Simulation summary

compound & symmetry & case & functional & remark & principal ¹³⁹La hyperfine value (smallest in size) [MHz] & principal ¹³⁹La hyperfine value (middle in size) [MHz] & principal ¹³⁹La hyperfine value (largest in size) [MHz] \\
\hline
hexagonal La2O3 & P-3m1 & interstitial O, charge +1, spin 1/2, about Ci symmetry, nucleus: La with 7 O at 2.29 to 2.73 Å, 2.6 Å from the atom with the most spin, mean of 2 alike & HSE06 & this charge is never the stable one; the isotropic part lacks core polarization & 2.37 & -7.90 & -8.21 \\